Simulation summary

r2SCAN+rVV10 run on W(NtBu)2(NMe2)2 adsorbed on amorphous InGaZnO4 with 6.9 OH per nm², coverage 0.43 × 10¹⁴ cm⁻², molecular state (remark: partly dissociated, with a bond stretched by over 18%; one small patch, and a learned potential made the glass; the surface is metastable, as it has a lower form; a bond of the surface opens) finished: net Bader charge on the adsorbate = 0.09 e, vacuum level shift on adsorption = -0.16 eV
transition-state theory on optB88-vdW//r2SCAN+rVV10 run on clean Mo(110), reaction [O]* + MoO2Cl2 → Cl* + [O]MoO2Cl* at a full inhibitor layer of acetic acid (bound by AcOH → C2H3O* + O* + ½ H2; 3.9 per nm²), 1.54 nm² supercell, gas pressure 10 Pa (remark: not checked against measurements; an unconfirmed saddle; with estimated vibrations) finished: log10 of the rate constant of the reaction from the adsorbed state in s⁻¹ (400 °C) = 3.2